First-principles data

VNbW2O10 (P4mm), neutral O vacancy (next to 1 V and 1 W), 28-atom cell, from the pure elements by optPBE-vdW (remark: doubtful: it includes the strain energy of another functional's geometry) → formation energy E$_f$ 4.10 eV
Rh$_3$La$_4$ (I$\bar{4}$3d), neutral native La interstitial (La$_\text{i}$), supercell of 28 atoms, under rhodium-rich conditions by PBEsol → formation energy E$_f$ 3.05 eV
InScYN$_3$ (C2), neutral missing In atom (VIn) (site 2 of 2), 48-atom host supercell, chemical potentials taken from the elemental phases by SevenNet-l3i5+D3(BJ) (machine-learned potential) → formation energy E$_f$ 2.40 eV
ordered In$_{0.25}$Al$_{0.75}$As$_{0.75}$Sb$_{0.25}$ (R3m), neutral native In interstitial (In$_\text{i}$), 32-atom host supercell, chemical potentials taken from the elemental phases by MACE-MPA-0 (machine-learned potential) → formation energy E$_f$ 2.44 eV
B2 ZrZn, neutral missing Zr atom (VZr), supercell of 32 atoms, under zirconium-rich conditions by PBEsol → formation energy E$_f$ 2.39 eV
Cu$_{11}$Sb$_3$ (Pm), neutral Cu-on-Sb antisite (CuSb) (site 1 of 3), supercell of 28 atoms, under copper-rich conditions by LDA (remark: doubtful: it includes the strain energy of another functional's geometry) → formation energy E$_f$ 0.66 eV
ordered AuIn$_{0.5}$Al$_{1.5}$ (P$\bar{4}$m2), neutral Au-on-In antisite (AuIn), 24-atom host supercell, chemical potentials taken from the elemental phases by SCAN+rVV10 (remark: doubtful: it includes the strain energy of another functional's geometry) → formation energy E$_f$ 0.50 eV
Al$_{11}$Ti$_5$ (P4mm), neutral missing Al atom (VAl) (site 5 of 7), supercell of 32 atoms, under titanium-rich conditions by optB86b-vdW (remark: doubtful: it includes the strain energy of another functional's geometry) → formation energy E$_f$ 1.83 eV
ordered CdS$_{0.25}$Se$_{0.625}$Te$_{0.125}$ (Cm), neutral missing Se atom (VSe) (site 2 of 5), 32-atom host supercell, chemical potentials taken from the elemental phases by PBEsol → formation energy E$_f$ 2.59 eV
Mn4SnO8 (C2/m), neutral Mn vacancy (4-fold site), 26-atom cell, from the pure elements by OFR2 (remark: not the ground state; doubtful: it includes the strain energy of another functional's geometry) → formation energy E$_f$ 4.24 eV
NiIrBaAs$_2$ (I$\bar{4}$m2), neutral missing Ni atom (VNi), 25-atom host supercell, chemical potentials taken from the elemental phases by r2SCAN → formation energy E$_f$ 0.48 eV
ZrLi$_2$Rb$_2$Te$_4$ (C2), neutral Zr-on-Li antisite (ZrLi) (site 2 of 2), 36-atom host supercell, chemical potentials taken from the elemental phases by vdW-DF-C09 (remark: doubtful: it includes the strain energy of another functional's geometry) → formation energy E$_f$ 1.62 eV
MoHfGe (P31m), neutral Hf-on-Mo antisite (HfMo), 27-atom host supercell, chemical potentials taken from the elemental phases by r2SCAN → formation energy E$_f$ -0.23 eV
ordered InP$_{0.375}$As$_{0.125}$Sb$_{0.5}$ (Pm), neutral As-on-Sb antisite (AsSb) (site 1 of 4), 32-atom host supercell, chemical potentials taken from the elemental phases by MACE-MPA-0+D3(BJ) (machine-learned potential) → formation energy E$_f$ -0.34 eV
CdHgZn6Se8 (P-42m), neutral Se vacancy (next to 1 Cd and 3 Zn), 32-atom cell, from the pure elements by PET-OMAD-S (machine-learned potential) → formation energy E$_f$ 2.87 eV
Ti$_2$HfGe$_2$ (P4/mbm), neutral interstitial C atom (C$_\text{i}$), 30-atom host supercell, chemical potentials taken from the elemental phases by HSE06 (remark: doubtful: it includes the strain energy of another functional's geometry) → formation energy E$_f$ 0.24 eV
VW$_3$S$_7$Se (Pm), neutral vanadium-on-W antisite (next to 4 S and 2 Se), 24-atom host supercell, chemical potentials taken from the elemental phases by TM (remark: doubtful: it includes the strain energy of another functional's geometry) → formation energy E$_f$ -0.09 eV
Zn$_2$Cu$_3$Ta (P4/mmm), neutral missing Ta atom (VTa), 24-atom host supercell, chemical potentials taken from the elemental phases by vdW-DF-cx (remark: doubtful: it includes the strain energy of another functional's geometry) → formation energy E$_f$ 2.58 eV
Ag$_8$Ir (I4/mmm), neutral missing Ag atom (VAg) (next to 11 Ag and 1 Ir), supercell of 27 atoms, under iridium-rich conditions by PBEsol → formation energy E$_f$ 1.39 eV
Cu$_2$NbZrSi$_4$ (P4mm), neutral Si-on-Cu antisite (SiCu), 32-atom host supercell, chemical potentials taken from the elemental phases by r2SCAN → formation energy E$_f$ 1.20 eV
ordered Ba$_{0.5}$Sr$_{0.25}$Ca$_{0.25}$ (F$\bar{4}$3m), neutral Ba-on-Sr antisite (BaSr), 32-atom host supercell, chemical potentials taken from the elemental phases by optB88-vdW (remark: doubtful: it includes the strain energy of another functional's geometry) → formation energy E$_f$ -0.01 eV
SnMnCuSe$_4$ (Imma), neutral Sn-on-Mn antisite (SnMn), 28-atom host supercell, chemical potentials taken from the elemental phases by MACE-MPA-0 (machine-learned potential) → formation energy E$_f$ 0.50 eV
Al$_3$Rh$_4$Mg (P4/mmm), neutral Rh-on-Al antisite (RhAl) (site 2 of 3), 32-atom host supercell, chemical potentials taken from the elemental phases by r2SCAN+SOC → formation energy E$_f$ 3.49 eV
ZnCdMgSe$_3$ (Cm), neutral Se-on-Mg antisite (SeMg), 36-atom host supercell, chemical potentials taken from the elemental phases by SevenNet-l3i5 (machine-learned potential) → formation energy E$_f$ 3.58 eV
Mo$_2$WSe$_3$Te$_3$, neutral Se-on-Te antisite (SeTe) (next to 2 Mo and 1 W) in a sheet, 27-atom host supercell, chemical potentials taken from the elemental phases by PET-MAD-S 1.6 (machine-learned potential) → formation energy E$_f$ -0.76 eV
Sn$_7$Ru$_2$La$_3$ (P2/m), neutral Sn-on-Ru antisite (SnRu), 24-atom host supercell, chemical potentials taken from the elemental phases by optB88-vdW (remark: doubtful: it includes the strain energy of another functional's geometry) → formation energy E$_f$ 2.05 eV
RaSr2F6 (I4/mmm), neutral H interstitial, 36-atom cell, from the pure elements by rMS-RPBEl (remark: doubtful: it includes the strain energy of another functional's geometry) → formation energy E$_f$ 2.60 eV
Nb$_2$Ba$_3$S$_7$ (I4/mmm), neutral native S interstitial (S$_\text{i}$), 24-atom host supercell, chemical potentials taken from the elemental phases by r2SCAN+SOC (remark: doubtful: it includes the strain energy of another functional's geometry) → formation energy E$_f$ 0.73 eV
SnGe3Si (Cm), neutral Si vacancy (site 2 of 2), 30-atom cell, from the pure elements by r2SCAN → formation energy E$_f$ 2.74 eV
MgCu5 (P6/mmm), neutral Cu vacancy (8-fold site), 36-atom cell, Cu-rich by PET-OMAD-S (machine-learned potential) → formation energy E$_f$ 1.00 eV
AgSbSe$_3$ (C2/m), neutral missing Sb atom (VSb), 30-atom host supercell, chemical potentials taken from the elemental phases by PBEsol → formation energy E$_f$ 1.88 eV
SmSF (P4/nmm), neutral missing Sm atom (VSm), 24-atom host supercell, chemical potentials taken from the elemental phases by SevenNet-l3i5 (machine-learned potential) → formation energy E$_f$ 8.90 eV